Relaxed structures from a DFT study of interstitial V at the Frank partial of interstitial type in Si (Fd-3m)

They can include metastable forms and reference structures, such as a clean host or a free molecule. Learned potentials proposed many of the starting structures, and made any amorphous part.

The defect in the dipole's cell (Si624V, charge +1, net moment 2 μB), relaxed in r2SCAN:
625
Lattice="20.0514 -20.3168 -0.0005 20.2121 20.3168 -0.0013 0 0 15.3992" pbc="T T T"
Si 25.357 -12.39 0.021
Si 18.642 -9.753 0.019
Si 14.108 -9.153 0.004
Si 20.892 -9.008 0.039
Si 14.133 -6.762 0.042
Si 25.561 6.778 0.04
Si 18.803 9.02 0.039
Si 25.589 9.17 0.002
Si 21.054 9.764 0.018
Si 14.339 12.399 0.024
Si 25.369 -10.047 0.059
Si 27.655 -9.52 0.103
Si 27.647 -7.138 0.12
Si 20.916 -6.657 0.079
Si 29.912 -6.56 0.134
Si 23.195 -5.971 0.1
Si 16.365 -5.892 0.067
Si 23.236 -3.596 0.14
Si 16.38 -3.512 0.118
Si 11.803 -2.808 0.12
Si 18.657 -2.735 0.129
Si 21.031 2.75 0.128
Si 27.883 2.82 0.117
Si 23.308 3.527 0.117
Si 16.45 3.607 0.14
Si 23.328 5.907 0.066
Si 16.495 5.983 0.1
Si 9.776 6.564 0.132
Si 18.774 6.669 0.079
Si 12.04 7.145 0.12
Si 12.038 9.528 0.104
Si 14.323 10.055 0.06
Si 29.921 -4.164 0.18
Si 25.521 -2.888 0.169
Si 18.706 -0.364 0.192
Si 20.979 0.378 0.192
Si 14.165 2.899 0.168
Si 9.758 4.167 0.177
Si 25.506 -0.469 0.28
Si 14.175 0.478 0.28
Si 11.917 -0.292 0.424
Si 27.764 0.306 0.423
Si 8.304 -1.341 1.473
Si 31.382 1.363 1.474
Si 6.017 -1.138 1.6
Si 33.666 1.156 1.605
Si 35.845 -1.951 1.733
Si 33.745 -1.102 1.681
Si 5.958 1.124 1.656
Si 3.849 1.958 1.74
Si 37.819 1.992 1.741
Si 22.088 18.345 1.727
Si 19.94 19.16 1.745
Si 19.75 -19.145 1.75
Si 17.557 -15.984 1.837
Si 6.4 -4.775 1.84
Si 8.515 -3.638 1.84
Si 31.174 3.658 1.841
Si 33.293 4.786 1.837
Si 22.141 16.003 1.833
Si 24.119 -16.059 1.87
Si 19.754 -15.197 1.854
Si 13.069 -13.201 1.866
Si 26.441 -13.25 1.945
Si 19.749 -12.865 1.898
Si 15.251 -12.222 1.888
Si 21.986 -12.141 1.92
Si 15.263 -9.864 1.925
Si 10.805 -9.572 1.892
Si 17.493 -9.013 1.947
Si 10.865 -7.195 1.887
Si 33.333 -4.739 1.909
Si 35.627 -4.249 1.868
Si 6.363 4.741 1.898
Si 28.83 7.206 1.884
Si 22.203 9.026 1.946
Si 28.893 9.582 1.888
Si 24.433 9.879 1.924
Si 17.71 12.159 1.915
Si 24.445 12.238 1.887
Si 19.947 12.879 1.896
Si 26.629 13.214 1.866
Si 13.25 13.253 1.948
Si 19.946 15.21 1.854
Si 28.737 -10.439 2.032
Si 22.005 -9.806 1.961
Si 24.282 -9.181 1.986
Si 30.997 -7.493 2.043
Si 24.301 -6.818 2.022
Si 17.513 -6.651 1.988
Si 26.582 -6.202 2.048
Si 12.977 -6.022 1.971
Si 19.775 -5.88 2.007
Si 12.971 -3.588 2.035
Si 19.807 -3.517 2.049
Si 24.46 2.743 2.049
Si 19.88 3.531 2.049
Si 26.715 3.603 2.033
Si 19.916 5.894 2.007
Si 26.716 6.036 1.968
Si 13.107 6.211 2.048
Si 22.179 6.664 1.988
Si 15.388 6.829 2.022
Si 8.693 7.499 2.042
Si 15.412 9.192 1.987
Si 17.687 9.822 1.959
Si 10.953 10.444 2.032
Si 26.615 -3.795 2.084
Si 28.893 -3.149 2.14
Si 22.094 -2.788 2.068
Si 15.228 -2.729 2.05
Si 22.117 -0.413 2.124
Si 17.568 0.426 2.125
Si 17.593 2.802 2.068
Si 10.792 3.159 2.136
Si 13.07 3.804 2.083
Si 15.304 -0.335 2.178
Si 24.38 0.349 2.177
Si 28.802 -0.711 2.421
Si 10.88 0.721 2.424
Si 8.831 -0.069 3.334
Si 30.85 0.083 3.329
Si 5.035 -1.932 3.544
Si 32.516 -1.588 3.574
Si 2.879 -1.161 3.645
Si 36.803 1.173 3.644
Si 7.157 1.596 3.575
Si 34.651 1.951 3.552
Si 20.764 -18.34 3.679
Si 36.85 -1.139 3.655
Si 2.849 1.153 3.663
Si 18.933 18.351 3.675
Si 20.83 -15.997 3.774
Si 23.048 -15.26 3.796
Si 16.458 -15.217 3.765
Si 16.421 -12.895 3.808
Si 23.075 -12.946 3.841
Si 18.636 -12.093 3.826
Si 11.953 -10.23 3.817
Si 9.716 -6.543 3.803
Si 5.194 -4.222 3.755
Si 9.739 -4.153 3.788
Si 32.241 -3.875 3.823
Si 7.446 3.882 3.819
Si 29.946 4.169 3.787
Si 34.501 4.241 3.753
Si 29.98 6.557 3.8
Si 32.11 7.721 3.796
Si 27.748 10.239 3.816
Si 21.061 12.107 3.825
Si 27.8 12.603 3.795
Si 23.275 12.913 3.806
Si 16.618 12.956 3.84
Si 23.237 15.236 3.764
Si 16.652 15.269 3.794
Si 18.867 16.009 3.773
Si 25.356 -12.391 3.87
Si 25.369 -10.047 3.909
Si 18.642 -9.752 3.868
Si 14.107 -9.155 3.853
Si 20.892 -9.007 3.889
Si 14.132 -6.763 3.892
Si 20.916 -6.657 3.929
Si 23.195 -5.971 3.95
Si 16.365 -5.893 3.917
Si 23.329 5.906 3.916
Si 18.774 6.672 3.928
Si 25.562 6.777 3.891
Si 18.802 9.024 3.888
Si 25.59 9.17 3.852
Si 21.053 9.767 3.867
Si 14.322 10.055 3.91
Si 14.339 12.398 3.872
Si 27.654 -9.519 3.953
Si 27.648 -7.138 3.969
Si 29.913 -6.558 3.982
Si 29.928 -4.161 4.028
Si 23.236 -3.596 3.99
Si 16.38 -3.513 3.968
Si 25.522 -2.887 4.018
Si 11.803 -2.808 3.97
Si 18.656 -2.735 3.978
Si 18.706 -0.364 4.042
Si 20.979 0.378 4.041
Si 21.032 2.749 3.978
Si 27.884 2.821 3.967
Si 14.165 2.899 4.018
Si 23.308 3.527 3.967
Si 16.45 3.608 3.99
Si 9.758 4.167 4.027
Si 16.495 5.983 3.95
Si 9.776 6.564 3.982
Si 12.04 7.145 3.97
Si 12.037 9.526 3.953
Si 25.507 -0.468 4.129
Si 14.175 0.479 4.13
Si 11.916 -0.292 4.274
Si 27.763 0.308 4.268
Si 8.304 -1.341 5.319
Si 31.379 1.361 5.312
Si 6.017 -1.137 5.443
Si 33.748 -1.105 5.475
Si 5.957 1.124 5.505
Si 33.663 1.154 5.451
Si 19.749 -19.145 5.598
Si 35.848 -1.952 5.578
Si 3.848 1.958 5.587
Si 37.818 1.991 5.57
Si 22.088 18.345 5.582
Si 19.939 19.16 5.598
Si 24.119 -16.059 5.717
Si 17.557 -15.984 5.682
Si 19.754 -15.197 5.702
Si 13.07 -13.202 5.72
Si 19.749 -12.866 5.746
Si 15.251 -12.222 5.736
Si 10.805 -9.573 5.741
Si 10.865 -7.196 5.737
Si 6.399 -4.775 5.688
Si 33.334 -4.735 5.746
Si 35.628 -4.249 5.715
Si 8.514 -3.637 5.689
Si 31.175 3.656 5.687
Si 6.363 4.741 5.747
Si 33.294 4.785 5.686
Si 28.831 7.205 5.737
Si 28.894 9.581 5.741
Si 24.445 12.238 5.734
Si 19.948 12.879 5.746
Si 26.629 13.214 5.715
Si 19.947 15.21 5.7
Si 22.141 16.003 5.683
Si 26.441 -13.25 5.794
Si 21.985 -12.141 5.769
Si 15.263 -9.864 5.775
Si 22.005 -9.806 5.811
Si 24.282 -9.181 5.835
Si 17.493 -9.013 5.796
Si 17.513 -6.651 5.838
Si 12.978 -6.022 5.821
Si 26.717 6.036 5.819
Si 22.179 6.664 5.836
Si 22.203 9.026 5.794
Si 15.412 9.192 5.836
Si 17.687 9.82 5.812
Si 24.432 9.879 5.773
Si 17.711 12.156 5.769
Si 13.25 13.256 5.795
Si 28.738 -10.438 5.881
Si 30.998 -7.492 5.89
Si 24.302 -6.818 5.871
Si 26.582 -6.201 5.897
Si 19.775 -5.88 5.857
Si 26.615 -3.795 5.933
Si 12.972 -3.588 5.885
Si 19.807 -3.517 5.899
Si 22.093 -2.788 5.917
Si 15.228 -2.729 5.9
Si 24.459 2.743 5.899
Si 17.593 2.802 5.917
Si 19.88 3.531 5.898
Si 26.715 3.603 5.882
Si 13.07 3.804 5.933
Si 19.916 5.895 5.856
Si 13.107 6.211 5.898
Si 15.388 6.828 5.872
Si 8.693 7.499 5.892
Si 10.953 10.445 5.882
Si 28.893 -3.149 5.985
Si 22.115 -0.413 5.973
Si 15.304 -0.335 6.028
Si 24.378 0.349 6.025
Si 17.568 0.426 5.974
Si 10.792 3.158 5.986
Si 28.791 -0.712 6.269
Si 10.879 0.721 6.274
Si 8.829 -0.07 7.183
Si 30.835 0.097 7.172
Si 32.48 -1.595 7.344
Si 5.047 -1.933 7.391
Si 7.157 1.596 7.424
Si 34.657 1.93 7.401
Si 20.765 -18.337 7.525
Si 2.894 -1.158 7.488
Si 36.841 -1.128 7.499
Si 2.85 1.155 7.512
Si 36.815 1.181 7.482
Si 18.924 18.346 7.526
Si 20.833 -15.994 7.621
Si 23.051 -15.259 7.645
Si 16.456 -15.22 7.611
Si 5.196 -4.222 7.604
Si 9.739 -4.152 7.637
Si 29.949 4.162 7.636
Si 34.501 4.227 7.602
Si 32.107 7.725 7.645
Si 27.8 12.605 7.645
Si 23.24 15.234 7.612
Si 16.652 15.275 7.642
Si 18.869 16.005 7.622
Si 16.419 -12.897 7.656
Si 23.077 -12.945 7.69
Si 25.357 -12.389 7.72
Si 18.636 -12.095 7.675
Si 11.952 -10.227 7.669
Si 18.641 -9.753 7.718
Si 14.107 -9.154 7.703
Si 20.891 -9.008 7.739
Si 14.133 -6.763 7.743
Si 9.716 -6.542 7.652
Si 32.243 -3.884 7.67
Si 7.446 3.882 7.668
Si 29.981 6.553 7.654
Si 25.561 6.778 7.741
Si 18.803 9.021 7.738
Si 25.589 9.17 7.702
Si 21.054 9.764 7.716
Si 27.747 10.24 7.666
Si 21.064 12.104 7.671
Si 14.339 12.4 7.719
Si 23.277 12.912 7.656
Si 16.617 12.959 7.693
Si 25.37 -10.046 7.758
Si 27.656 -9.518 7.802
Si 27.649 -7.136 7.818
Si 20.915 -6.657 7.779
Si 29.915 -6.557 7.83
Si 23.195 -5.971 7.799
Si 16.365 -5.892 7.767
Si 23.235 -3.596 7.839
Si 16.381 -3.513 7.818
Si 11.803 -2.808 7.819
Si 18.656 -2.735 7.828
Si 21.031 2.75 7.827
Si 27.882 2.821 7.817
Si 23.307 3.527 7.816
Si 16.45 3.607 7.84
Si 23.328 5.907 7.766
Si 16.495 5.983 7.8
Si 9.776 6.564 7.832
Si 18.774 6.67 7.778
Si 12.04 7.145 7.819
Si 12.037 9.527 7.803
Si 14.322 10.056 7.759
Si 29.926 -4.158 7.877
Si 25.52 -2.888 7.866
Si 18.706 -0.364 7.892
Si 20.979 0.378 7.891
Si 14.165 2.899 7.867
Si 9.758 4.167 7.877
Si 25.5 -0.469 7.978
Si 14.175 0.479 7.98
Si 11.916 -0.292 8.124
Si 27.754 0.308 8.116
Si 8.305 -1.341 9.171
Si 31.387 1.341 9.174
Si 33.668 -1.169 9.27
Si 6.017 -1.137 9.296
Si 33.679 1.159 9.319
Si 19.755 -19.137 9.45
Si 35.851 -1.955 9.424
Si 5.959 1.124 9.355
Si 3.85 1.959 9.437
Si 37.821 2.002 9.406
Si 22.11 18.344 9.423
Si 19.966 19.169 9.421
Si 17.563 -15.975 9.527
Si 6.399 -4.775 9.538
Si 8.515 -3.637 9.539
Si 31.177 3.646 9.54
Si 33.286 4.789 9.523
Si 19.955 15.2 9.542
Si 22.146 16.001 9.532
Si 24.12 -16.058 9.568
Si 19.761 -15.194 9.551
Si 13.069 -13.195 9.568
Si 26.442 -13.248 9.644
Si 19.751 -12.862 9.596
Si 15.254 -12.221 9.586
Si 21.988 -12.139 9.618
Si 15.264 -9.863 9.625
Si 10.804 -9.57 9.591
Si 17.494 -9.012 9.646
Si 10.865 -7.194 9.587
Si 33.333 -4.733 9.601
Si 35.63 -4.251 9.571
Si 6.364 4.742 9.597
Si 28.828 7.206 9.586
Si 22.203 9.026 9.645
Si 28.893 9.582 9.59
Si 24.432 9.879 9.623
Si 17.713 12.153 9.617
Si 24.445 12.238 9.585
Si 19.951 12.87 9.594
Si 26.629 13.215 9.565
Si 13.252 13.254 9.645
Si 28.739 -10.436 9.731
Si 22.006 -9.804 9.66
Si 24.283 -9.18 9.685
Si 30.998 -7.49 9.74
Si 24.302 -6.817 9.721
Si 17.513 -6.65 9.688
Si 26.582 -6.201 9.746
Si 12.977 -6.021 9.671
Si 19.775 -5.88 9.707
Si 12.972 -3.588 9.735
Si 19.807 -3.517 9.749
Si 15.228 -2.729 9.75
Si 24.458 2.742 9.748
Si 19.88 3.53 9.749
Si 26.714 3.602 9.732
Si 19.916 5.894 9.706
Si 26.716 6.035 9.669
Si 13.107 6.211 9.748
Si 22.179 6.664 9.687
Si 15.388 6.828 9.722
Si 8.694 7.5 9.742
Si 15.412 9.192 9.686
Si 17.688 9.817 9.661
Si 10.955 10.446 9.731
Si 26.612 -3.795 9.783
Si 28.891 -3.149 9.834
Si 22.093 -2.788 9.767
Si 22.114 -0.413 9.823
Si 17.568 0.426 9.824
Si 17.593 2.801 9.767
Si 10.792 3.159 9.836
Si 13.07 3.804 9.783
Si 15.304 -0.335 9.877
Si 24.377 0.349 9.877
Si 28.779 -0.712 10.113
Si 10.88 0.721 10.124
Si 8.83 -0.07 11.033
Si 30.819 0.089 11.026
Si 5.044 -1.932 11.243
Si 32.456 -1.601 11.268
Si 2.89 -1.159 11.345
V 34.758 -0.388 11.288
Si 36.873 1.194 11.347
Si 7.158 1.596 11.274
Si 34.677 2.047 11.253
Si 20.77 -18.334 11.377
Si 37.01 -1.17 11.354
Si 2.853 1.155 11.361
Si 19.058 18.302 11.377
Si 20.834 -15.992 11.473
Si 23.052 -15.257 11.496
Si 16.485 -15.205 11.466
Si 16.426 -12.883 11.509
Si 23.078 -12.943 11.541
Si 18.643 -12.089 11.526
Si 11.953 -10.226 11.516
Si 9.716 -6.541 11.501
Si 5.196 -4.222 11.454
Si 9.739 -4.152 11.487
Si 32.245 -3.893 11.528
Si 7.446 3.882 11.518
Si 29.946 4.162 11.485
Si 34.5 4.323 11.46
Si 29.982 6.553 11.499
Si 32.106 7.727 11.495
Si 27.746 10.241 11.515
Si 21.064 12.105 11.525
Si 27.8 12.605 11.494
Si 23.277 12.912 11.506
Si 16.621 12.953 11.542
Si 23.241 15.234 11.464
Si 16.652 15.27 11.497
Si 18.881 15.97 11.474
Si 25.358 -12.388 11.57
Si 25.371 -10.044 11.608
Si 18.644 -9.749 11.568
Si 14.108 -9.153 11.553
Si 20.894 -9.006 11.589
Si 14.133 -6.762 11.592
Si 20.916 -6.656 11.629
Si 23.195 -5.971 11.649
Si 16.365 -5.892 11.616
Si 23.328 5.906 11.616
Si 16.495 5.983 11.65
Si 18.774 6.669 11.628
Si 25.561 6.777 11.59
Si 18.803 9.02 11.588
Si 25.589 9.17 11.551
Si 21.054 9.764 11.567
Si 14.323 10.055 11.609
Si 14.34 12.4 11.571
Si 27.657 -9.516 11.652
Si 27.65 -7.133 11.669
Si 29.917 -6.554 11.681
Si 29.924 -4.153 11.727
Si 23.235 -3.596 11.689
Si 16.381 -3.512 11.668
Si 25.52 -2.888 11.718
Si 11.803 -2.807 11.669
Si 18.656 -2.735 11.678
Si 18.706 -0.364 11.742
Si 20.979 0.378 11.741
Si 21.031 2.749 11.677
Si 27.88 2.819 11.666
Si 14.165 2.899 11.717
Si 23.307 3.527 11.667
Si 16.45 3.607 11.69
Si 9.758 4.167 11.726
Si 9.776 6.565 11.682
Si 12.041 7.146 11.669
Si 12.038 9.528 11.653
Si 25.5 -0.47 11.83
Si 14.175 0.479 11.83
Si 11.917 -0.292 11.974
Si 27.754 0.306 11.97
Si 8.305 -1.341 13.021
Si 31.371 1.35 13.009
Si 6.018 -1.137 13.146
Si 5.958 1.124 13.204
Si 33.658 1.171 13.156
Si 19.763 -19.137 13.299
Si 35.844 -1.929 13.274
Si 33.65 -1.148 13.296
Si 3.85 1.959 13.288
Si 37.829 1.996 13.304
Si 22.11 18.344 13.285
Si 19.967 19.169 13.323
Si 24.12 -16.058 13.418
Si 17.562 -15.978 13.391
Si 19.761 -15.195 13.404
Si 13.067 -13.19 13.419
Si 19.751 -12.863 13.448
Si 15.254 -12.22 13.439
Si 10.804 -9.57 13.439
Si 10.865 -7.194 13.436
Si 6.4 -4.775 13.389
Si 35.623 -4.234 13.407
Si 8.515 -3.637 13.389
Si 31.172 3.653 13.388
Si 6.365 4.742 13.447
Si 33.282 4.796 13.405
Si 28.829 7.206 13.433
Si 28.894 9.582 13.437
Si 24.446 12.238 13.435
Si 19.952 12.87 13.448
Si 26.629 13.215 13.414
Si 19.956 15.2 13.412
Si 22.147 16.001 13.385
Si 26.442 -13.249 13.494
Si 21.988 -12.14 13.469
Si 15.264 -9.861 13.475
Si 22.006 -9.805 13.511
Si 24.283 -9.18 13.535
Si 17.494 -9.012 13.496
Si 17.514 -6.65 13.538
Si 12.977 -6.021 13.52
Si 33.332 -4.737 13.457
Si 26.716 6.035 13.518
Si 22.179 6.664 13.537
Si 22.203 9.026 13.495
Si 15.412 9.191 13.536
Si 17.688 9.817 13.511
Si 24.432 9.879 13.473
Si 17.713 12.153 13.47
Si 13.252 13.252 13.497
Si 28.738 -10.436 13.581
Si 30.998 -7.489 13.592
Si 24.302 -6.817 13.571
Si 26.583 -6.201 13.597
Si 19.776 -5.879 13.557
Si 26.614 -3.795 13.633
Si 12.972 -3.588 13.584
Si 19.807 -3.516 13.599
Si 22.093 -2.788 13.618
Si 15.228 -2.729 13.599
Si 24.459 2.742 13.598
Si 17.593 2.802 13.617
Si 19.88 3.53 13.598
Si 26.714 3.602 13.582
Si 13.07 3.804 13.633
Si 19.916 5.894 13.556
Si 13.107 6.211 13.597
Si 15.388 6.828 13.571
Si 8.694 7.5 13.591
Si 10.955 10.446 13.581
Si 28.893 -3.149 13.689
Si 22.115 -0.413 13.674
Si 15.304 -0.335 13.727
Si 24.378 0.349 13.728
Si 17.568 0.426 13.674
Si 10.792 3.159 13.686
Si 28.792 -0.712 13.967
Si 10.879 0.721 13.974
Si 8.829 -0.07 14.884
Si 30.836 0.096 14.884
Si 5.048 -1.933 15.095
Si 7.157 1.596 15.125
Si 34.665 1.934 15.105
Si 20.768 -18.337 15.234
Si 32.469 -1.599 15.207
Si 2.895 -1.158 15.201
Si 36.84 -1.128 15.208
Si 2.853 1.155 15.213
Si 36.819 1.178 15.206
Si 18.924 18.347 15.225
Si 20.833 -15.995 15.326
Si 23.051 -15.259 15.346
Si 16.457 -15.219 15.318
Si 5.196 -4.223 15.305
Si 9.739 -4.153 15.337
Si 29.946 4.166 15.338
Si 34.502 4.23 15.302
Si 29.98 6.555 15.347
Si 32.105 7.728 15.348
Si 27.8 12.605 15.344
Si 23.241 15.234 15.317
Si 16.648 15.283 15.342
Si 18.868 16.006 15.323
Si 16.42 -12.896 15.36
Si 23.077 -12.945 15.391
Si 18.637 -12.094 15.377
Si 11.952 -10.225 15.365
Si 9.716 -6.542 15.351
Si 32.238 -3.898 15.381
Si 7.446 3.882 15.369
Si 27.747 10.24 15.364
Si 21.064 12.104 15.378
Si 23.277 12.912 15.357
Si 16.616 12.965 15.385
